Simulation summary

At the PET-OMat-S (machine-learned potential) level, Cr3FeCo4 in I4/mmm shows a heat of formation of 0.03 eV/atom.

At the SOGGA11 level, hexagonal intermetallic Pd3InSn2 in P-6m2 shows a lowest optical phonon frequency at Γ (imaginary shown as negative) of -51.33 1/cm.